Simulation summary

Compound & System & Method & Remark & Gibbs energy rise at 25 °C (between the two points that set ωB97M-V's barrier) [kJ/mol] \\
\hline
the aqueous cleavage of the Si-O bond of Si(OH)3-OGe(OH)3 (a cluster model of SiGe's oxide) by HF2⁻ & 3 further explicit waters, etchant at 1 mol/L, associative path & B3LYP-D4/C-PCM & this method missed its lab check & 37.9 \\
the aqueous cleavage of the Si-O bond of Si(OH)3-OCH3 (a cluster model of deposited SiO2) by HF & 3 further explicit waters, etchant at 1 mol/L, associative path & B3LYP-D4/C-PCM & this method missed its lab check & 67.4 \\